Simulation summary

Crystal  Symmetry  System  Theory  Remark  Result
TaGaAl2  I-4m2, #119  -  r²SCAN  -  net magnetic moment μ 0.00 Bohr magnetons per atom
Ba2HfRuSiO3  P4/nmm, #129  -  r²SCAN  -  formation energy -2.42 eV per atom
HfPt5Zn  P4/mmm, #123  -  r²SCAN  -  D_calc 17.84 g/cm3; signed distance to the hull of all other phases (positive above) 106 meV/atom; cohesion energy 5.95 eV per atom; density of states at the Fermi energy 0.69 per eV per atom
Hf2Zr2TiC3N2  P-6m2, #187  -  r²SCAN  -  incompressibility 247 GPa
ordered Li2Hg0.5Cd0.5SnS4  P-4, #81  -  r2SCAN+rVV10  -  computed band-gap energy 2.34 eV
AgZnF7  Imma, #74  -  HSE  -  computed band-gap energy 1.47 eV
TiCo6Ge6  P6/mmm, #191  (10-11) surface plane  r²SCAN  -  surface energy per unit area 1.54 J m-2
Zn2SiS4  I-4, #82  -  r²SCAN  -  formation energy -0.79 eV per atom
ZrVIr  Amm2  interstitial He  r²SCAN  in a cell of 12 atoms  He binding energy (one added atom) -2.77 eV; V(host + one He atom) − V(host) 4.6 Å3
WMo2Ni3Pd3  Pmmn, #59  (111) surface plane, no spin  r²SCAN  -  electron work function 4.83 eV
Na2SiP2  Ibam, #72  -  HSE  -  formation energy -0.47 eV per atom
SrAg2O4  P42/mmc  -  r²SCAN  -  cell volume per atom 16.0 Å³/atom